With r2SCAN on r2SCAN+rVV10 geometries, we obtain for a t-HfO2 (101) slab in vacuum (P42/nmc, 4 cation layers) (3.6 x 3.6 x 5.2 Å reference cell for hkl, uncovered surfaces) (remark: not checked against measurements) an E_surf (mean of both faces) of 1.3 J/m², an energy difference E − Em (m: bulk monoclinic P21/c phase) of 605.3 meV per cation, an E_rel of the parent crystal (reference: bulk monoclinic P21/c) of 147.5 meV per cation and an absolute electrostatic potential energy difference between the vacuum regions on either side of the slab of 0.00 eV.

With r2SCAN on r2SCAN+rVV10 geometries, we obtain for a free-standing (101) film of 5 cation layers cut from tetragonal (P42/nmc) Hf0.5Zr0.5O2 (indexed on a 3.6 × 3.6 × 5.2 Å cell, Hf and Zr in alternate planes, bare) (remark: not checked against measurements) an E_surf (mean of both faces) of 1.3 J/m², an energy difference E − Em (m: bulk monoclinic P21/c phase) of 473.2 meV per cation, an E_rel of the parent crystal (reference: bulk monoclinic P21/c) of 114.1 meV per cation and an absolute electrostatic potential energy difference between the vacuum regions on either side of the slab of 0.02 eV.